Q: What does DFT-r2SCAN give for Ir3B2 (space group Fdd2)?
A: The DOS near EF (about ±0.2 eV) is 0.528 states/eV per atom.

Q: What does DFT-r2SCAN give for a (11-20)-oriented surface of SrCuGe (space group P6_3/mmc) (8.3 Å film)?
A: The DOS near EF (about ±0.2 eV) is 0.876 states/eV per atom.

Q: What does DFT-HSE06 give for a (110)-oriented surface of Y5Ir4Ni (space group P4/mmm) (9.4 Å film)?
A: The DOS near EF (about ±0.2 eV) is 0.444 states/eV per atom.

Task: estimate the v2-sregTM result for RhCoNiAl3 (space group P3m1).
Answer: DOS near EF (about ±0.2 eV) 0.328 states/eV per atom, spin polarisation of the electronic states near the Fermi level 34.67 % and max. atomic spin moment ms 0.893 μ_B